With r²SCAN, we obtain for Mn2CoS4 (Fd-3m) a Co 3d PDOS at E_F (states/eV/Co atom) of 0.79, a Mn 3d PDOS at E_F (states/eV/Mn atom) of 0.27 and a S 3p PDOS at E_F (states/eV/S atom) of 0.22.
Calculations on Ni2Mg3 (R-3) with r²SCAN yield a second-order elastic constant C11 of 115 GPa, a second-order elastic constant C12 of 50.6 GPa, a second-order elastic constant C13 of 38.3 GPa, a second-order elastic constant C33 of 125 GPa, a second-order elastic constant C44 of 22.1 GPa and a second-order elastic constant C14 of -1.8 GPa.
Calculations on PuFr2O3 (Cmc2_1) with r²SCAN+rVV10 yield a theoretical minimum direct energy gap of 1.36 eV and a theoretical SOC-corrected band gap of 1.35 eV.
Calculations on PaSrNa2F8 (I-4m2) with r²SCAN yield a theoretical E_g of 0.84 eV.
With r²SCAN, we obtain for Th3P2N2 (R-3m) a r2SCAN-calculated gap in the absence of spin-orbit effects of 1.17 eV.
With r²SCAN+rVV10, we obtain for Tl3AsPo3 (R3m) a cell volume per atom of 34.9 Å3/atom.
With r²SCAN, we obtain for Zn3Tm (Pnma) a CIE L* of 79, an a* of 2, a CIELAB yellow-blue coordinate b* of 0.00 and a CIELAB chroma of 2.
Calculations on AlBiSCl4 (I-4) with r²SCAN shifted to the HSE06 gap+SOC yield a theoretical energy difference ΔE (absorption onset minus band gap) of 0.27 eV, a direct absorption edge (α = 10 μm⁻¹) of 3.52 eV, a direct optical absorption coefficient α at λ = 589 nm of 0.00 per μm and a maximum theoretical PV efficiency for a 0.5-micrometer-thick absorber (direct absorption only) of 5.9 %.
Calculations on AuNb8 (I4/mmm) with r²SCAN yield a Nb 4d PDOS at E_F (states/eV/Nb atom) of 0.77 and an Au 5d PDOS at E_F (states/eV/Au atom) of 0.14.
Calculations on IrRhBaB2 (I-4m2) with r²SCAN yield a shear modulus G of 60.3 GPa, an E-modulus of 151 GPa, a Poisson coefficient of 0.26, a ρ of 8.55 g/cm³, a bulk modulus (K) of 94.7 GPa and a universal anisotropy of 2.4.
With r²SCAN, we obtain for Fe2HoSi2 (I4/mmm) an average imaginary part of the interband relative permittivity (800–2500 nm) of 27.
With r²SCAN, we obtain for Cu3(PO4)2 (P-3m1) a volume magnetization μ_0M of 0.20 T.
With HSE06, we obtain for C23H14Br2O (P-1) a theoretical E_g of 3.29 eV.
With r²SCAN+rVV10, we obtain for HgLaFrS3 (Cmcm) an average Bader volume of Fr of 42.1 Å³, an average Bader volume of La of 20.9 Å³, an average Bader volume of Hg of 23.4 Å³ and an average Bader volume of S of 33.0 Å³.
With r²SCAN, we obtain for Li5SbS3I2 (Pnnm) an electron DOS mass m_de of 0.69 m0, a conduction band effective density of states N_c at 300 K of 1.4e+19 cm^-3, an E_CB2 − E_CB1 of 0.08 eV, a m_h* of 2.4 m0, a hole DOS mass m_dh of 7.8 m0 and a valence band effective density of states N_v at 300 K of 5.5e+20 cm^-3.
Calculations on AuMg2Ge (Pmmn) with r²SCAN yield an average Bader volume of Mg of 6.0 Å³, an average Bader volume of Au of 31.8 Å³ and an average Bader volume of Ge of 28.2 Å³.